ordered InTe0.5Se0.5, (110)-oriented slab, roughly 9 Å in thickness, corresponding to a {100} face of the cubic parent by r2SCAN+SOC (remark: doubtful: the k-mesh, or the interpolation on it, may be too coarse) => work function 4.39 eV
ordered Zr0.5Ti0.5Si2 (Pmmn), (010) face, 7.2 Å thin film by DFT (LDA) => work function 4.61 eV
intermetallic Fe4Ni (C2/m), (100) face, 17.2 Å thin film by DFT-PBEsol => work function 4.25 eV
CoNiGeSi (Pmc21), (010) face, 11.6 Å thin film by DFT-PBEsol => work function 4.37 eV
TaC, (001) film, about 9 Å thick, with Nb for the outermost Ta by DFT-PBE => work function 3.30 eV
intermetallic NaHg, (001)-oriented slab, about 8 Å thick, with lead in place of the outermost mercury by DFT-r2SCAN => work function 3.38 eV
intermetallic LiAg2Ga (Fm-3m), (110) face, 8.8 Å thin film by DFT-PBE => work function 3.90 eV
C38-type manganese aluminum germanide, (100) face, 7.7 Å thin film by DFT (LDA) => work function 4.61 eV
ScNbSi2 (scandium niobium silicide) (Pmn21), (100) face, 5.5 Å thin film by rVV10 => work function 4.03 eV
LuN (Fm-3m), (001) surface, 7.0 Å film by DFT-PBEsol => work function 3.12 eV
TiHfCN (P4/mmm), (110) face, 4.5 Å thin film by DFT-PBE => work function 2.73 eV
Hf3TiNb2N6 (hafnium titanium niobium nitride) (C2/m), (100) face, 6.7 Å thin film by DFT-PBE => work function 2.48 eV